Crystal  Space group  Theory  Remark  Formation energy [eV atom⁻¹]
RbNb4O5F  P4/mmm  PBEsol  -  -2.4
NiMo  P4/mmm  SCAN  doubtful: it includes the strain energy of another functional's geometry  0.1
orthorhombic HfTi2Ta3N6  No. 25  rev-vdW-DF2  doubtful: it includes the strain energy of another functional's geometry  -1.5
TaTi2W4Al  P4/mmm  MACE-MPA-0 (machine-learned potential)  -  0.1